unsupported (101) nanosheet comprising 6 cationic layers of t-ZrO2 (P42/nmc), 3.6 × 3.6 × 5.2 Å cell setting, adsorbate-free, 2 Zr-site Y dopant(s) and 1 vacant O site(s) per 45 Å² cell, dopants at mid-thickness / r²SCAN on r²SCAN+rVV10 geometries (remark: not checked against measurements; the doped film is only metastable) / dopant formation energy with bixbyite Y2O3 as source and monoclinic ZrO2 as sink: -0.124 eV per Y / absolute change in vacuum-level offset upon doping: 0.05 eV
free-standing (-111) slab of monoclinic (P21/c) Hf0.5Zr0.5O2 with 6 cation layers, Hf and Zr in alternate planes, bare, doped with 2 Y for Hf and 1 O vacancy per 44 Å² cell, dopants in the outermost cation layer / r²SCAN+rVV10 (remark: not checked against measurements) / dopant formation energy with bixbyite Y2O3 as source and monoclinic HfO2 as sink: -0.374 eV per Y / dopant-induced shift in the vacuum-level step ΔE_vac (dopant side minus far side): -1.11 eV
free-standing HfO2 slab (parent phase: polar orthorhombic Pca21, orientation: (001), cation layers: 6), polar axis c, 1×2 cell, with 2 × (OH⁻ added on the positive face and H⁺ added on the negative face), doped with 1 Y for Hf and 1 interstitial H per 52 Å² cell, dopants in the outermost cation layer at the polarization's negative face / one-shot HSE06 on r²SCAN+rVV10 orbitals and geometries (remark: not checked against measurements) / solution energy (taking up bixbyite Y2O3 and H2O and giving off monoclinic HfO2): -1.586 eV per Y